| Compound | Space group | System | Theory | Remark | Result |
|---|---|---|---|---|---|
| V4CN3 | Pm-3m | -3.6% uniaxial strain along [001], other dimensions held | r²SCAN | doubtful | energy relative to the unstrained cell 29.36 meV/atom |
| Al₂TiLa₃O₉ | Cmmm | (001)-plane biaxial strain: +0.8% | SevenNet-0 (machine-learned potential) | - | energy relative to the unstrained cell 1.223 meV/atom; mean in-plane stress, positive in tension 2.108 GPa |